{"formula": "Cu1 Nb3 Ru4", "sg": "#139", "xc": "DFT-r2SCAN", "Bader volume averaged over Nb sites [Å3]": 12.6, "Bader volume averaged over Ru sites [Å3]": 17.6, "Bader volume averaged over Cu sites [Å3]": 11.9}
{"formula": "Cu1 Ni1", "sg": "#65", "xc": "DFT-r2SCAN", "Bader volume averaged over Ni sites [Å3]": 11.1, "Bader volume averaged over Cu sites [Å3]": 10.8}
{"formula": "Au1 Sn2 Zr1", "sg": "#123", "xc": "DFT-r2SCAN", "Bader volume averaged over Zr sites [Å3]": 15.8, "Bader volume averaged over Au sites [Å3]": 23.9, "Bader volume averaged over Sn sites [Å3]": 22.6}
{"formula": "Co2 Y3", "sg": "#65", "xc": "DFT-r2SCAN", "Bader volume averaged over Y sites [Å3]": 23.2, "Bader volume averaged over Co sites [Å3]": 23.8}